Calculated properties

Q: What does G0W0@r2SCAN, with spin-orbit coupling where it matters, averaged at 300 K, over all directions give for Cd4ZnS5 (No. 160)?
A: The average effective mass of holes in one-shot GW is 1.146 m0.

Q: What does G0W0@r2SCAN, with spin-orbit coupling where it matters, averaged at 300 K, over all directions give for CaMg2N2 (P-3m1) (start: r²SCAN, carriers: holes)?
A: The average effective mass of holes in one-shot GW is 1.14 m0.